Computed values

rSCAN gives Ag₂Cd₃Sn intermetallic (space group C2/m, #12) a formation energy of 0.05 eV per atom.
r²SCAN predicts that SnAg2SbBi2 (space group Cm) has a lowest optical phonon at the zone centre (negative if imaginary) of 33.48 cm⁻¹.